Simulation summary

single Mn adatom at an A step (with a square microfacet) of Cu(111)
functional: transition-state theory on PBEsol with r2SCAN+rVV10's prefactor
remark: the same calculation in r2SCAN+rVV10 missed its lab check on barriers
k_hop,down per path (T = 25 °C): 110 s⁻¹
k_hop,down per path (T = 100 °C): 12000 s⁻¹
k_hop,down per path (T = 250 °C): 2.8e+06 s⁻¹
k_hop,down per path (T = 400 °C): 5.5e+07 s⁻¹

the reaction CCF3* → CCF2* + F* on Ir(100)
functional: r2SCAN+rVV10//rev-vdW-DF2
remark: the same calculation in rev-vdW-DF2 missed its lab check
activation energy from the adsorbed reactant: 1.12 eV

SrO [Fm-3m], cleavage on the (210) plane, cut between atomic planes 1.15 Å apart, with Sr and O outermost on both sides
functional: r2SCAN+rVV10 on r2SCAN geometries
remark: not checked against measurements; may depend on the slab's thickness
relaxed W_sep (1×1 cell, total for the two surfaces): 2.26 J m-2

second transition state in the aqueous oxidation of the Si-Ge bond of Si(OH)3-GeH3 (a cluster model of SiGe) by H2O2 with HCl, 3 further explicit waters, etchant at 1 mol/L, its parts already together, multistep oxidation; at this point: Ge-O forms, Si-Ge breaks, O-O breaks and H transfer
functional: B3LYP-D4/C-PCM
Si–Ge(leaving group) distance: 2.510 Å
modulus of the imaginary frequency ωi: 473 cm-1

single Cl atom inserted into amorphous Ti37Al27C36, in one cell, at the most stable site, with nearby atoms Al 2.30, Ti 2.41, Ti 2.57, Ti 2.71 Å away
functional: r²SCAN
remark: a most stable site has a host atom moved to another place, and a lower one may have been missed; a learned potential made the glass
AIM charge of Cl: -0.94 e
est. partial vol. of Cl: 23.9 Å^3
maximum host-atom displacement (C atom): 2.91 Å

Ni(PF3)4* → Ni(PF3)3* + PF3* on H-precovered (11.0 nm⁻²) Al/Ni-terminated NiAl(110), in-plane cell area 1.64 nm²
functional: harmonic transition-state theory on rev-vdW-DF2
remark: this method missed its lab check on clean surfaces' barriers; may be too fast, as any rise to the separated fragments isn't counted
lg(k_fwd/s⁻¹) at 200 °C: 0.4
lg(k_fwd/s⁻¹) at 300 °C: 2.8
lg(k_fwd/s⁻¹) at 400 °C: 4.5
base-10 logarithm of the reaction probability per incident gas molecule at 300 °C, if not blocked by the layer: -10.1

amorphous InGaZnO_x (In/Ga/Zn molar ratio 2/1/2), In atom (with a share of the trapped electrons; neighbours O at 2.09, 2.12, 2.19 and 2.22 Å; nearest metal In at 2.87 Å; 4.29 Å from the defect) at interstitial H (charge -1; as a hydroxyl; nearest metals Zn at 2.5 Å, In at 2.8 Å, In at 3.0 Å, In at 3.1 Å and Zn at 3.2 Å)
functional: r²SCAN
remark: not checked against measurements; a learned potential made the glass; metals trap two of the electrons, and in HSE06 such forms are almost never as stable as charge +1; without the cell's charged background, about 0.2 eV higher per unit of positive charge; with the core hole its sign may differ
initial-state In 1s core-level binding energy shift relative to the In average in the defect-free film: 0.02 eV
change in the atom's initial-state In 1s binding energy on introducing the defect: 0.00 eV

oxygen vacancy (V_O) close to the interface between amorphous ZrO2 and amorphous Al2O3, 1.8 Å into the amorphous ZrO2 from interface 1, total charge 0, reaction: the O vacancy + H2 → 2 H on its cations
functional: r²SCAN
remark: one path at one site in one model; only H's modes are counted; not checked against measurements
ZPE correction to the forward barrier (H): -0.083 eV
ZPE correction to Ea,fwd with D in place of H: -0.059 eV
ZPE correction to the reverse activation energy (H): -0.046 eV
ΔZPE of the reverse barrier with deuterium: -0.032 eV
zero-point energy correction to the reaction energy, with hydrogen: -0.038 eV
zero-point vibrational energy (ZPVE) correction to the energy of reaction, deuterium case: -0.027 eV

a single Bi adatom on Pd(100)
functional: transition-state theory on PBEsol
remark: the same calculation in r2SCAN+rVV10 missed its lab check on barriers
single-path hopping rate in the most favourable direction at 25 °C: 6.6e-06 s⁻¹
single-path hopping rate in the most favourable direction at 100 °C: 0.022 s⁻¹
single-path hopping rate in the most favourable direction at 250 °C: 220 s⁻¹
single-path hopping rate in the most favourable direction at 400 °C: 37000 s⁻¹

a-SiO2 with 4.1 surface OH sites per nm², band of the antisymmetric Si-O stretch of O bonded to C and Si (mixed with the O-C stretch of CH3 bonded to O; one mode per cell) at the reacting site after the step O-H* + SiPh(OMe)3 → O-SiPh(OMe)2* + MeOH, in-plane cell area of 1.5 nm²
functional: GGA-PBEsol
remark: such values missed their lab check in r2SCAN+rVV10; one small patch, and a learned potential made the glass; the product may have lower forms
harmonic frequency ω: 818 cm-1

HCOOH* → CHOH* + O* on Ru(10-15) with 2.4 Me-amd per nm², 1.69 nm² cell, Me-amd: N,N'-dimethylacetamidinate
functional: rev-vdW-DF2
oxygen-carbon distance in the activated complex (bond being broken): 1.89 Å
rigid-slab imaginary frequency at the first-order saddle point, given as a positive number: 291 cm-1
Bader charge on the adsorbate in the transition state (net): -0.77 e
E_ZPE(TS) − E_ZPE(IS): -0.06 eV

bare amorphous Al2O3, O atom (in C2H3O2; bonded to C, and to Al of the surface) of reacted acetic acid (split into C2H3O2 (on Al) and H (on O)), coverage 0.90 per nm²
functional: r2SCAN ΔSCF on r2SCAN+rVV10 geometries
remark: one small patch, and a learned potential made the glass; other products may be lower
O 1s core-level binding energy (CLBE, from the surface's pre-adsorption vacuum level, aligned to one measured peak): 538.05 eV
ΔBE(O 1s) vs. the substrate peak: 1.18 eV
initial-state contribution to the O 1s core-level shift relative to the substrate peak: 0.55 eV
ΔBE_final(O 1s) vs. substrate peak: 0.63 eV